a collision-limit estimate on r²SCAN-D4//PBE0-D3(BJ) run on gas-phase reaction SnMe3(SH) → SnMe3 + SH (remark: not checked against measurements) finished: log10 of the upper-bound first-order rate constant (s⁻¹) in the high-pressure limit at 200 °C = -17.4, log10 of the upper-bound first-order rate constant (s⁻¹) in the high-pressure limit at 300 °C = -11.4, log10 of the upper-bound first-order rate constant (s⁻¹) in the high-pressure limit at 400 °C = -7.1
a collision-limit estimate on r²SCAN-D4//PBE0-D3(BJ) run on the gas-phase reaction Ca(OEt)2 → Ca(OEt) + OEt (remark: not checked against measurements) finished: log10 of the upper-bound first-order rate constant (s⁻¹) in the high-pressure limit at 200 °C = -23.6, log10 of the upper-bound first-order rate constant (s⁻¹) in the high-pressure limit at 300 °C = -16.2, log10 of the upper-bound first-order rate constant (s⁻¹) in the high-pressure limit at 400 °C = -11.1
a collision-limit estimate on PBE0-D3(BJ) run on gas-phase reaction LaCl2I → LaCl2 + I (remark: not checked against measurements) finished: log10 of the upper-bound first-order rate constant (s⁻¹) in the high-pressure limit at 200 °C = -25.3, log10 of the upper-bound first-order rate constant (s⁻¹) in the high-pressure limit at 300 °C = -18.0, log10 of the upper-bound first-order rate constant (s⁻¹) in the high-pressure limit at 400 °C = -13.0
a collision-limit estimate on CCSD(T)//PBE0-D3(BJ) run on gas-phase reaction WOF4(AsH3) → WOF4 + AsH3 (remark: not checked against measurements; at the collision or kT/h limit) finished: log10 of the upper-bound first-order rate constant (s⁻¹) in the high-pressure limit at 400 °C = 13.1
a collision-limit estimate on r²SCAN-D4//PBE0-D3(BJ) run on gas-phase reaction [AlMe2(OiPr)]2 → 2 AlMe2(OiPr) (remark: not checked against measurements) finished: log10 of the upper-bound first-order rate constant (s⁻¹) in the high-pressure limit at 200 °C = -7.0, log10 of the upper-bound first-order rate constant (s⁻¹) in the high-pressure limit at 300 °C = -2.2, log10 of the upper-bound first-order rate constant (s⁻¹) in the high-pressure limit at 400 °C = 1.1
a collision-limit estimate on CCSD(T)//PBE0-D3(BJ) run on gas-phase reaction Ga(iBu)Cl2 → GaCl2 + iBu (remark: not checked against measurements) finished: log10 of the upper-bound first-order rate constant (s⁻¹) in the high-pressure limit at 200 °C = -14.5, log10 of the upper-bound first-order rate constant (s⁻¹) in the high-pressure limit at 300 °C = -8.4, log10 of the upper-bound first-order rate constant (s⁻¹) in the high-pressure limit at 400 °C = -4.2
a collision-limit estimate on CCSD(T)//PBE0-D3(BJ) run on the gas-phase reaction WF5(OH) → WF5 + OH (remark: not checked against measurements) finished: log10 of the upper-bound first-order rate constant (s⁻¹) in the high-pressure limit at 200 °C = -26.1, log10 of the upper-bound first-order rate constant (s⁻¹) in the high-pressure limit at 300 °C = -18.4, log10 of the upper-bound first-order rate constant (s⁻¹) in the high-pressure limit at 400 °C = -13.0
a collision-limit estimate on r²SCAN-D4//PBE0-D3(BJ) run on gas-phase reaction NbF3 → NbF2 + F (remark: not checked against measurements; a ground state's spin is unsure) finished: log10 of the upper-bound first-order rate constant (s⁻¹) in the high-pressure limit at 200 °C = -45.2, log10 of the upper-bound first-order rate constant (s⁻¹) in the high-pressure limit at 300 °C = -34.5, log10 of the upper-bound first-order rate constant (s⁻¹) in the high-pressure limit at 400 °C = -27.0
a collision-limit estimate on PBE0-D3(BJ) run on gas-phase reaction In(CF3)3 → In(CF3)2 + CF3 (remark: not checked against measurements) finished: log10 of the upper-bound first-order rate constant (s⁻¹) in the high-pressure limit at 200 °C = -5.8, log10 of the upper-bound first-order rate constant (s⁻¹) in the high-pressure limit at 300 °C = -1.5, log10 of the upper-bound first-order rate constant (s⁻¹) in the high-pressure limit at 400 °C = 1.5
a collision-limit estimate on ωB97M-V//PBE0-D3(BJ) run on gas-phase reaction WOCl4(py) → WOCl4 + pyridine, py: pyridine (remark: not checked against measurements) finished: log10 of the upper-bound first-order rate constant (s⁻¹) in the high-pressure limit at 200 °C = 7.9, log10 of the upper-bound first-order rate constant (s⁻¹) in the high-pressure limit at 300 °C = 9.8, log10 of the upper-bound first-order rate constant (s⁻¹) in the high-pressure limit at 400 °C = 11.1
a collision-limit estimate on ωB97M(2)//PBE0-D3(BJ) run on gas-phase reaction Co(mmp)2 → Co(mmp) + mmp, mmp: 1-methoxy-2-methyl-2-propoxo (remark: not checked against measurements; a ground state's spin is unsure) finished: log10 of the upper-bound first-order rate constant (s⁻¹) in the high-pressure limit at 200 °C = -28.2, log10 of the upper-bound first-order rate constant (s⁻¹) in the high-pressure limit at 300 °C = -19.6, log10 of the upper-bound first-order rate constant (s⁻¹) in the high-pressure limit at 400 °C = -13.5
a collision-limit estimate on PBE0-D3(BJ) run on gas-phase reaction Sb(tBu)3 → Sb(tBu)2 + tBu (remark: not checked against measurements) finished: log10 of the upper-bound first-order rate constant (s⁻¹) in the high-pressure limit at 200 °C = 1.3, log10 of the upper-bound first-order rate constant (s⁻¹) in the high-pressure limit at 300 °C = 4.7, log10 of the upper-bound first-order rate constant (s⁻¹) in the high-pressure limit at 400 °C = 7.1
a collision-limit estimate on r²SCAN-D4//PBE0-D3(BJ) run on gas-phase reaction SnCl3(NH2) → SnCl2(NH2) + Cl (remark: not checked against measurements) finished: log10 of the upper-bound first-order rate constant (s⁻¹) in the high-pressure limit at 200 °C = -20.6, log10 of the upper-bound first-order rate constant (s⁻¹) in the high-pressure limit at 300 °C = -14.1, log10 of the upper-bound first-order rate constant (s⁻¹) in the high-pressure limit at 400 °C = -9.5
a collision-limit estimate on CCSD(T)//PBE0-D3(BJ) run on gas-phase reaction AlCl2Br → AlCl2 + Br (remark: not checked against measurements) finished: log10 of the upper-bound first-order rate constant (s⁻¹) in the high-pressure limit at 200 °C = -29.0, log10 of the upper-bound first-order rate constant (s⁻¹) in the high-pressure limit at 300 °C = -21.1, log10 of the upper-bound first-order rate constant (s⁻¹) in the high-pressure limit at 400 °C = -15.5
a collision-limit estimate on CCSD(T)//PBE0-D3(BJ) run on gas-phase reaction Ba(MeCp)2 → Ba(MeCp) + MeCp (remark: not checked against measurements) finished: log10 of the upper-bound first-order rate constant (s⁻¹) in the high-pressure limit at 200 °C = -19.8, log10 of the upper-bound first-order rate constant (s⁻¹) in the high-pressure limit at 300 °C = -12.9, log10 of the upper-bound first-order rate constant (s⁻¹) in the high-pressure limit at 400 °C = -8.0
a collision-limit estimate on PBE0-D3(BJ) run on the gas-phase reaction La(NMe2)3 → La(NMe2)2 + NMe2 (remark: not checked against measurements) finished: log10 of the upper-bound first-order rate constant (s⁻¹) in the high-pressure limit at 200 °C = -15.6, log10 of the upper-bound first-order rate constant (s⁻¹) in the high-pressure limit at 300 °C = -9.4, log10 of the upper-bound first-order rate constant (s⁻¹) in the high-pressure limit at 400 °C = -5.1